Calculated properties

1. ordered Sn$_{0.125}$Si$_{0.875}$C in Pm, #6: r2SCAN min. optical phonon freq. at Γ (imag. as negative) 127.1 cm⁻¹, average high-frequency dielectric constant 6.959, static refractive index n(0) averaged over directions 2.638
2. ordered In$_{0.75}$Ga$_{0.25}$P in P$\bar{4}$3m, #215: SCAN volume per atom 24.2 Å^3/atom
3. NbSe$_5$Ta in P2/m, #10: r2SCAN formation energy from the elements -0.50 eV atom⁻¹
4. ordered In$_{0.75}$Ga$_{0.25}$Se$_{0.75}$S$_{0.25}$ in P3m1, #156: SevenNet-l3i5+D3(BJ) (machine-learned potential) B$_0$ 29 GPa